Simulation summary

MACE-MPA-0 (machine-learned potential) predicts that a neutral S vacancy (site 7 of 7) in MgZn7S7Se (space group P3m1) (48-atom cell, from the pure elements) has a formation energy E_f of 3.74 eV. MACE-MPA-0 (machine-learned potential) gives V(Pd)^0 (site 2 of 4) in CaMg2Pd9 (space group P4/mmm) (24-atom cell, chemical potentials of the pure elements) a formation energy E_f of 1.21 eV. r²SCAN+D4 predicts that V(Zn)^0 (next to 1 Se and 3 Te) in SSe2Te2Zn5 (space group Cm) (30-atom cell, chemical potentials of the pure elements) has a formation energy E_f of 2.75 eV. PBEsol predicts that O(i)^0 in CGe5Si6 (space group C222) (24-atom cell, chemical potentials of the pure elements) has a formation energy E_f of -2.20 eV. MS1 gives a neutral Se vacancy (site 5 of 6) in InGa7Te2Se6 (space group P1) (32-atom cell, from the pure elements) (remark: doubtful: it includes the strain energy of another functional's geometry) a formation energy E_f of 3.03 eV. PBEsol gives a neutral Ge interstitial in Ba2GeO2Te2 (space group P21/m) (28-atom cell, from the pure elements) a formation energy E_f of 2.26 eV. PBEsol predicts that V(Fe)^0 in FeMn2O6Ta (space group R3) (40-atom cell, chemical potentials of the pure elements) has a formation energy E_f of 0.22 eV. PBEsol gives a neutral O vacancy (site 2 of 7) in MgZn6O7 (space group Cm) (28-atom cell, from the pure elements) a formation energy E_f of 4.23 eV. HSE06 predicts that a neutral Si interstitial in LaRhPdSi2 (space group I-4m2) (25-atom cell, from the pure elements) (remark: doubtful: it includes the strain energy of another functional's geometry) has a formation energy E_f of 2.00 eV. PBEsol gives Ga(i)^0 in Ga2In2STe5 (space group Cm) (30-atom cell, chemical potentials of the pure elements) a formation energy E_f of 0.73 eV. BEEF-vdW gives a neutral Sr-on-Pd antisite (site 1 of 4) in Sr2Pd3AsP2 (space group Immm) (32-atom cell, from the pure elements) (remark: doubtful: it includes the strain energy of another functional's geometry) a formation energy E_f of 1.32 eV. PET-OMat-S (machine-learned potential) gives V(Ca)^0 in Ca2NNiPt (space group P4/mmm) (30-atom cell, chemical potentials of the pure elements) a formation energy E_f of 3.70 eV. LDA predicts that V(Sn)^0 in HfO8SiSn2 (space group Immm) (24-atom cell, chemical potentials of the pure elements) (remark: doubtful: it includes the strain energy of another functional's geometry) has a formation energy E_f of 11.72 eV. PET-OMat-S (machine-learned potential) gives Cu(i)^0 in Br6GeSbTl (space group P312) (27-atom cell, chemical potentials of the pure elements) a formation energy E_f of 1.71 eV. PBEsol gives Ge(Ga)^0 (site 3 of 3) in Ga4GeSr2Zn3 (space group P-4m2) (30-atom cell, chemical potentials of the pure elements) a formation energy E_f of 0.09 eV. PBEsol predicts that V(Pd)^0 (site 2 of 5) in MnPd14Ti (space group P4/mmm) (32-atom cell, chemical potentials of the pure elements) has a formation energy E_f of 1.42 eV. rev-vdW-DF2 gives V(P)^0 (site 3 of 6) in ordered Ta0.375Nb0.625P (space group Amm2) (32-atom cell, chemical potentials of the pure elements) (remark: doubtful: it includes the strain energy of another functional's geometry) a formation energy E_f of 4.31 eV. r²SCAN+D3(BJ)-ATM predicts that V(Cu)^0 in CuGeIrS4 (space group Imma) (28-atom cell, chemical potentials of the pure elements) has a formation energy E_f of 1.27 eV. PBEsol gives a neutral C vacancy (next to 3 Cr and 3 Ti) in Ti3CrC4 (space group R-3m) (32-atom cell, from the pure elements) a formation energy E_f of -0.31 eV. TM predicts that As(Ga)^0 in Al3As3GaSb (space group Pmm2) (32-atom cell, chemical potentials of the pure elements) (remark: doubtful: it includes the strain energy of another functional's geometry) has a formation energy E_f of 1.95 eV. PBEsol gives In(Ga)^0 in Ga4InIrY (space group P4/mmm) (28-atom cell, chemical potentials of the pure elements) a formation energy E_f of 0.48 eV. r²SCAN+D3(BJ) gives a neutral S vacancy (site 2 of 2) in Cd6S2SeTe3 (space group P3m1) (36-atom cell, from the pure elements) a formation energy E_f of 3.13 eV. MACE-MPA-0 (machine-learned potential) predicts that H(i)^0 in C4Hf2NbTi (space group P2/m) (32-atom cell, chemical potentials of the pure elements) has a formation energy E_f of 0.84 eV. PBEsol predicts that V(Br)^0 (site 1 of 2) in Br5ClRb2W (space group I4mm) (36-atom cell, chemical potentials of the pure elements) (remark: doubtful: a missing or small moment may come from starting with too little spin, or none) has a formation energy E_f of 2.64 eV.